Calculations on the (113) surface plane of yttrium nickel indium germanide Y₂NiInGe₅ (Amm2) (non-spin-polarized) with r2SCAN meta-GGA yield a surface energy of 0.89 J/m2.

With HSE06 hybrid DFT, we obtain for rubidium aluminium molybdate (P-3m1) a computed least direct gap of 5.41 eV.